Calculated properties

Within DFT (r2SCAN), an O atom (neighbours Ga at 1.86 Å (which has 4 O), Zn at 2.02 Å (4 O), Zn at 2.08 Å (4 O), Zn at 2.17 Å (4 O); 2.56 Å from the defect) at an O vacancy (charge +2; the missing O was bonded to 1 In and 2 Ga; nearest metals Ga at 2.4 Å, Zn at 2.7 Å, Ga at 2.7 Å, In at 2.8 Å and Zn at 2.8 Å) in InGaZnO4 (amorphous, quench rate = 3 K/ps) (remark: not checked against measurements; a learned potential made the glass; without the cell's charged background, about 0.2 eV higher per unit of positive charge; with the core hole its sign may differ) is found to have a ΔEB(O 1s, initial state) with respect to the pristine-film O average of 0.63 eV and a change in the atom's initial-state O 1s binding energy on introducing the defect of 0.37 eV.
Within DFT (r2SCAN), an O atom (bonded to 2 In and 1 Ga; to 3 In and 1 Ga without the defect; 3.20 Å from the defect) at interstitial H (charge -1; as a hydroxyl; nearest metals Ga at 2.5 Å, Ga at 2.6 Å, In at 2.8 Å, Ga at 3.1 Å and Ga at 3.1 Å) in non-crystalline In–Ga–Zn oxide with [In]:[Ga]:[Zn] = 2:1:1 (remark: not checked against measurements; a learned potential made the glass; it may ionize in a larger cell; metals trap two of the electrons, and in HSE06 such forms are almost never as stable as charge +1; includes a lasting rearrangement of the glass; without the cell's charged background, about 0.2 eV higher per unit of positive charge; with the core hole its sign may differ) is found to have a ΔEB(O 1s, initial state) with respect to the pristine-film O average of -0.42 eV and a change in the atom's initial-state O 1s binding energy on introducing the defect of -0.23 eV.
An O atom (bonded to 2 In and 1 Ga; 2.41 Å from the defect) at interstitial H (charge -1; as a hydroxyl; nearest metals In at 2.6 Å, In at 2.7 Å, In at 2.8 Å, In at 2.9 Å and In at 3.1 Å) in amorphous In-Ga-O with In:Ga = 3:1 was studied in DFT (r2SCAN) (remark: not checked against measurements; a learned potential made the glass; it may ionize in a larger cell; metals trap two of the electrons, and in HSE06 such forms are almost never as stable as charge +1; without the cell's charged background, about 0.2 eV higher per unit of positive charge; with the core hole its sign may differ), where its ΔEB(O 1s, initial state) with respect to the pristine-film O average equals -0.34 eV and its change in the atom's initial-state O 1s binding energy on introducing the defect equals -0.38 eV.
Within DFT (r2SCAN), an O atom (bonded to 4 In; 3.96 Å from the defect) at an O vacancy holding one H (charge -1; as H on metal; the missing O was bonded to 3 In; nearest metals In at 2.1 Å, In at 2.1 Å, In at 3.1 Å, In at 3.6 Å and Ga at 3.7 Å) in non-crystalline In–Ga–Zn oxide with [In]:[Ga]:[Zn] = 10:1:1 (remark: not checked against measurements; a learned potential made the glass; it may ionize in a larger cell; metals trap two of the electrons, and in HSE06 such forms are almost never as stable as charge +1; includes a lasting rearrangement of the glass; without the cell's charged background, about 0.2 eV higher per unit of positive charge; with the core hole its sign may differ) is found to have a ΔEB(O 1s, initial state) with respect to the pristine-film O average of -0.07 eV and a change in the atom's initial-state O 1s binding energy on introducing the defect of -0.10 eV.